Calculated properties

Calculations on the gas-phase dissociation SiMe3Cl⁺ → SiMe2Cl + CH3⁺ with ωB97M-V//ωB97X-D3(BJ) (remark: not checked against measurements) yield an E_diss at 0 K of 4.00 eV. Calculations on the second intermediate that forms as the OH⁻ ion splits the Si–N bond of an aqueous Si(NH2)(OH)2-N(SiH3)2 cluster used to model Si3N4 (3 further explicit waters, etchant at 1 mol/L, associative path; at this point: adduct) with B3LYP-D4/C-PCM yield a r(Si–N_leaving) of 1.774 Å. With harmonic transition-state theory on optB88-vdW//rev-vdW-DF2, we obtain for decomposition of adsorbed CH3CC to adsorbed CH3C and adsorbed atomic carbon on the Ru(0001) surface (remark: the same calculation in rev-vdW-DF2 missed its lab check on barriers) a log10 of the forward rate constant in s⁻¹ at 200 °C of 3.2, a log10 of the forward rate constant in s⁻¹ at 300 °C of 4.9, a log10 of the forward rate constant in s⁻¹ at 400 °C of 6.1 and a log10(k_rev/s⁻¹) at 300 °C, per site at unit coverages of 1.3. Calculations on the initial uptake of Hf(NO3)4 after the inhibitor butanethiol (100 Pa; a layer with a one-molecule gap in each cell wherever it stays) on bare copper(111) versus amorphous SiO2, OH coverage 4.1 nm⁻² (precursor gas at 10 Pa) with transition-state theory on rev-vdW-DF2//r²SCAN+rVV10 (no better than guessing on published processes) (remark: this method missed its lab check on sticking probabilities; first steps on ideal surfaces, not a film's selectivity; one patch of a glass that a learned potential made; the slab has a lower form; this approach missed its lab check on selectivity; uptake on Cu(111) is rough) yield a log10 of the relative uptake rate on Cu(111) versus SiO2 at 150 °C of -19.3 and a log10 of the relative uptake rate on Cu(111) versus SiO2 at 250 °C of -15.3. With DFT (r2SCAN), we obtain for wurtzite AlN with Sr on 8.33% of the cation sites and Sn on 8.33% of the cation sites (stress-free, one quasi-random Al40Sr4Sn4N48 cell, single domain) (remark: not checked against measurements) a 33 component of the piezoelectric stress tensor e of 1.26 C m⁻², a 31 component of the piezoelectric stress tensor e of -0.52 C m⁻², a 15 component of the piezoelectric stress tensor e of -0.39 C m⁻² and an effective thin-film piezoelectric coefficient e31,f of -0.94 C m⁻². Calculations on the gas-phase ion-pair formation e⁻ + ReO(OH) → ReO⁺ + OH⁻ + e⁻ with PBE0-D3(BJ)//ωB97X-D3(BJ) (remark: not checked against measurements; a ground state's spin is unsure) yield a thermochemical onset at 0 K of 11.76 eV. With r²SCAN with HSE06 band edges, we obtain for the point defect Ca_C in diamond (C) (remark: such peaks were too low in GaN) a PL band maximum ħω_max for radiative capture of a CBM electron in charge state 0 of 2.49 eV. With hybrid DFT (HSE06), we obtain for C_O-Va_O in ferroelectric orthorhombic HfO2 (charge -1, spin 1/2, on the O site with 3 Hf at a mean 2.10 Å and the O site with 4 Hf at a mean 2.18 Å, about C1 symmetry, nucleus: O with 3 Hf at 2.06 to 2.16 Å, 2.09 Å from the atom with the most spin) (remark: this charge is never the stable one; the electron may be partly the host's own) a net p-electron spin within the atom's projector augmented-wave sphere of 0.011 electrons.